First-principles data

| crystal | space group | case | method | result |
|---|---|---|---|---|
| Y5AuSe4 | I4/m | - | r²SCAN | density of states within about 0.2 eV of the Fermi level 0.309 states/eV per atom |
| CuIn2AsTe2 | I-4m2 | (100) surface, 8.7 Å thick | r²SCAN | surface energy 0.45 J/m² |
| Sr2TiSnO6 | Fm-3m | - | r²SCAN | bulk modulus 177 GPa |
| Y3C | Immm | - | PET-OMAD-S (machine-learned potential) | volume 24.6 Å³ per atom |